At the DFT (PBEsol) level, rhombohedral ordered Mg0.5Hg0.5S (space group R-3m) (at 6 GPa) shows a lowest optical phonon at the zone centre (negative if imaginary) of 73.56 cm⁻¹.
According to DD-RSH-CAM+SOC, tetragonal Cs2BiOF5 (space group I4mm) has a theoretical smallest direct gap of 7.397 eV.